Simulation summary

Q: What does r2SCAN+rVV10 give for strontium indium arsenide (Sr3In2As4) (C2/c)?
A: The average effective mass of the heavier carrier is 0.32 m₀.